Simulation summary

Crystal  Symmetry  System  Method  Calculated band gap E$_g$ [eV]
PbHgS$_2$  R3m  pressure: 3 GPa  HSE06@PBE  0.88
Pb2MoWO8  I-4  -  DFT-LDA  2.64
HfSnS$_4$  Imma  -  HSE06 hybrid DFT  1.11
SrPbTiSnO$_6$  I$\bar{4}$m2  -  DFT (PBE)  2.89